Formula, Space group, Case, Method, Remark, Result, lab value
RbPtO6I, P312, "neutral O vacancy, 27-atom cell", r2SCAN+D3(BJ), doubtful, calculated max. energy gap near EF 1.090 eV, -
ZrSi2, Cmcm, "(100) slab, 5.5 Å film", SCAN+rVV10, -, work function φ 4.52 eV, ZrSi2 (Cmcm): work function 3.8 eV (298 K)
MoSi2-type Au2Al, I4/mmm, "(100) slab, 10.0 Å film", r²SCAN, -, calculated Eg 0.00 eV, "bulk Au2Al (phase not stated): band gap 0 eV (metallic, no gap)"
Fe4CoAl2, R-3m, "substitutional Hg impurity at the Al site, 1 in 8", PBEsol, -, average DOS within approximately ±0.4 eV of the Fermi level 0.876 states/eV per atom; spin polarization near the Fermi level -3.04 %; net spin magnetisation per cell 33.89 μB; maximum local spin moment 2.302 μB, -
Cs4SSe, R-3m, "Cl substituting for S, 1 in 4", r²SCAN, -, unit-cell parameter a 5.917 Å; cell length c 28.90 Å; average distance from the dopant site to its 8 nearest neighbors 3.768 Å; lattice volume change on a per-atom basis 2.081 %, -
MnCuGa, P-62m, "(10-10) slab, 14.1 Å film", vdW-DF-cx, doubtful: it includes the strain energy of another functional's geometry, surface formation energy 1.95 J/m², -
Cd2SSe, Pmmn, "(100) slab, 5.8 Å film", r²SCAN, -, avg. NN distance rNN 2.689 Å; slab thickness d between the centres of the outermost atoms 4.003 Å; shortest interatomic distance d_min 2.628 Å, -
ZnIn8, I4/mmm, -, mBEEF, -, calculated Eg 0.00 eV, -